DFT results

Within HSE06 on r²SCAN geometries, an O atom (bonded to 1 In, 1 Ga and 1 Zn; 3.44 Å from the defect) at interstitial H (charge -1; as H on metal; nearest metals In at 1.8 Å, Ga at 3.0 Å, Ga at 3.0 Å, In at 3.0 Å and Zn at 3.1 Å) in amorphous InGaZnO4 of low density (4.75 g/cm³) (remark: such values missed their lab check; a learned potential made the glass; usually not the lowest form at this charge) is found to have a ¹⁷O quadrupole coupling constant (C_Q) of 5.55 MHz.